Crystal; Space group; Theory; E_form [eV/atom]; lab value
Mn2FeCr3O8; R-3m; r2SCAN+U; -2.21; -
Pt₃In₄; #166; DFT (r2SCAN); -0.54; -
Cu₂AlBS₄; #82; hybrid DFT (HSE06); -0.71; -
B2 YAu; #221; DFT (r2SCAN); -0.92; -
Zr₄Ag₂O; #227; DFT (r2SCAN); -0.87; -
Hf2ZrO; P63/mmc; DFT (r2SCAN); -1.30; -
TbZrPt₆; #123; DFT (r2SCAN); -1.12; -
Hg₂TiO₄; #95; hybrid DFT (HSE06); -1.42; -
SmPtSi; #109; DFT (r2SCAN); -1.27; -
Li5Sn2; R-3m; r2SCAN+rVV10; -0.44; formation enthalpy -282 kJ/mol (δ)
Nb3MoTe8; Pm; optB86b-vdW; -0.39; -
Tl₂IrF₆; #164; DFT (r2SCAN); -1.90; -